In2GaN3 (Pna21), (100) surface; r2SCAN meta-GGA; E_surf 1.50 J m-2
monoclinic As7Bi23MoSbTe24(100) surface (#8); r2SCAN+rVV10; E_surf 0.33 J m-2